Within r2SCAN-D4//ωB97X-D3(BJ), e + GeHBr2 → Br + GeHBr+ + 2e (dissociative ionization, gas phase) (remark: not checked against measurements) is found to have a thermochemical threshold at 0 K of 11.34 eV.
the gas-phase dipolar dissociation e⁻ + SiF2(NH3) → SiF2⁻ + NH3⁺ + e⁻ was studied in ωB97M-V//ωB97X-D3(BJ) (remark: not checked against measurements), where its thermochemical threshold at 0 K equals 10.54 eV.
the gas-phase dissociative ionization e⁻ + GeMe2Et → GeMeEt + CH3⁺ + 2 e⁻ was studied in CCSD(T)//ωB97X-D3(BJ) (remark: not checked against measurements), where its thermochemical threshold at 0 K equals 11.87 eV.
the TiCl2(OH)⁺ + OH⁻ channel in the electron-impact ion-pair dissociation of gas-phase TiCl2(OH)2 was studied in CCSD(T)//ωB97X-D3(BJ) (remark: not checked against measurements; some of this molecule's thresholds have a large triples correction), where its thermochemical threshold at 0 K equals 11.18 eV.
Within PBE0-D3(BJ)//ωB97X-D3(BJ), the reaction MoCl4Br(g) + e⁻ → MoCl4⁺(g) + Br⁻(g) + e⁻ (remark: not checked against measurements) is found to have a thermochemical threshold at 0 K of 6.83 eV.
the gas-phase dissociative ionization e⁻ + InMe(NHMe) → In(NHMe)⁺ + CH3 + 2 e⁻ was studied in ωB97M-V//ωB97X-D3(BJ) (remark: not checked against measurements), where its thermochemical threshold at 0 K equals 8.10 eV.
Within B2GP-PLYP-D3(BJ)//ωB97X-D3(BJ), the gas-phase ion-pair formation e⁻ + Si(OH)(OtBu) → Si(OH)⁺ + OtBu⁻ + e⁻ (remark: not checked against measurements) is found to have a thermochemical threshold at 0 K of 9.65 eV.
Within ωB97M-V//ωB97X-D3(BJ), the gas-phase dissociative electron attachment e⁻ + SnH3Ph → SnH2Ph⁻ + H (remark: not checked against measurements) is found to have a thermochemical threshold at 0 K of 1.19 eV.
Within ωB97M-V//ωB97X-D3(BJ), the gas-phase ion-pair formation e⁻ + Ru(iPrCp)2 → Ru(iPrCp)⁺ + iPrCp⁻ + e⁻ (remark: not checked against measurements) is found to have a thermochemical threshold at 0 K of 9.76 eV.
Within PBE0-D3(BJ)//ωB97X-D3(BJ), the gas-phase dissociative electron attachment e⁻ + SiH2Me2 → SiH2Me⁻ + CH3 (remark: not checked against measurements) is found to have a thermochemical threshold at 0 K of 2.68 eV.
Within PBE0-D3(BJ)//ωB97X-D3(BJ), dissociative ionization of gaseous S(OH) by electron impact yielding S⁺ + OH + 2 e⁻ (remark: not checked against measurements) is found to have a thermochemical threshold at 0 K of 13.71 eV.
Within r2SCAN-D4//ωB97X-D3(BJ), dissociative electron attachment to gas-phase AsH2 yielding AsH⁻ + H (remark: not checked against measurements) is found to have a thermochemical threshold at 0 K of 1.88 eV.
the gas-phase dissociative electron attachment e⁻ + Ta(NtBu)(NMe2) → Ta(NtBu)⁻ + NMe2 was studied in PBE0-D3(BJ)//ωB97X-D3(BJ) (remark: not checked against measurements), where its thermochemical threshold at 0 K equals 3.14 eV.
Within ωB97M-V//ωB97X-D3(BJ), the gas-phase dissociative electron attachment e⁻ + GaMe(OSiH3) → Ga(OSiH3)⁻ + CH3 (remark: not checked against measurements) is found to have a thermochemical threshold at 0 K of 0.82 eV.
the gas-phase dissociative ionization e⁻ + RhHCl → RhH + Cl⁺ + 2 e⁻ was studied in B2GP-PLYP-D3(BJ)//ωB97X-D3(BJ) (remark: not checked against measurements), where its thermochemical threshold at 0 K equals 16.05 eV.
Within CCSD(T)//ωB97X-D3(BJ), the gas-phase dipolar dissociation e⁻ + GeH2(PH3) → GeH2⁻ + PH3⁺ + e⁻ (remark: not checked against measurements) is found to have a thermochemical threshold at 0 K of 9.54 eV.